Computed values

Task: estimate the DFT-r2SCAN result for a (110) slab of Rb2Te5 [C2/m] (thickness t = 20.2 Å).
Answer: surface energy 0.14 J/m2